Computed values

Calculations on Au4Ag2ZnCd [I4/mmm] (+3% uniaxial strain along [110]) with PET-MAD-S 1.6 (machine-learned potential) (remark: without LO-TO splitting) yield a top zone-centre optical mode of 155 cm-1.
Calculations on BiZnCsF₆ [P312] ((101̄0) plane strained biaxially by -1%) with MACE-MPA-0 (machine-learned potential) yield a V/N of 22.2 Å³ per atom.